First-principles data

a free-standing (101) film of 6 cation layers cut from tetragonal (P42/nmc) Hf0.5Zr0.5O2, indexed on a 3.6 × 3.6 × 5.2 Å cell, Hf and Zr in alternate planes, bare, doped with 2 Sc for Hf and 1 O vacancy per 45 Å² cell, dopants in the outermost cation layer by r2SCAN+rVV10 (remark: not checked against measurements; the doped film is only metastable) -> mean Sc ECoN 5.45, mean Sc bond distance 2.138 angstrom, mean Bader charge q$_B$ of scandium 2.12 e, min. Sc–Sc pair distance 3.42 angstrom, d$_{min}$(Sc–V_O) 2.20 angstrom, average change in the vectors between bonded atoms far from any dopant 0.01 angstrom